Computed values

Within GGA-PBEsol, the (10-10) surface of Zr2NbC2N (P-3m1) (5.6 Å film) is found to have a surface energy of 3.56 J/m2.

A Bi_Sn center (next to 4 S and 2 Se) in orthorhombic ordered SnS1.5Se0.5 (Ima2) (1 in 8) was studied in GGA-PBE, where its lattice constant a equals 7.705 Å, its lattice constant b equals 10.77 Å, its lattice constant c equals 7.473 Å, its mean distance from the doped site to its 6 nearest neighbours equals 2.809 Å and its change in volume per atom equals 1.896 %.

Within r²SCAN, C54 TiGe2(001) surface (6.6 Å film) is found to have a density of states within about 0.2 eV of the Fermi level of 0.951 states/eV per atom.

Within GGA-PBE, the (110) surface of Hf5C2N3 (I4/mmm) (9.1 Å film) (remark: doubtful: it includes the strain energy of another functional's geometry) is found to have a surface energy of 1.64 J/m2.